Computed values

ordered Hf₀.₅Zr₀.₅O₂ (Cmmm, No. 65), Cr_{Hf} defect, each chemical potential set to the energy per atom of the pure element by HSE06 (remark: a hybrid suits this metal reservoir poorly; not checked against measurements) -> midgap formation energy 4.73 eV, energetically most favorable charge state, Fermi level halfway between VBM and CBM -1 e, formation energy (charge +2, Fermi level at VBM) 4.99 eV, formation energy (charge +1, Fermi level at VBM) 5.44 eV, formation energy (charge 0, Fermi level at VBM) 6.16 eV, formation energy (charge -1, Fermi level at VBM) 7.39 eV